Simulation summary

| formula | symmetry | case | method | formation enthalpy [eV] |
|---|---|---|---|---|
| hexagonal WTaS2Se2 | P-6m2, hexagonal | neutral sulfur on the tungsten site, 24-atom supercell, referenced to the pure elements | rev-vdW-DF2 | 4.82 |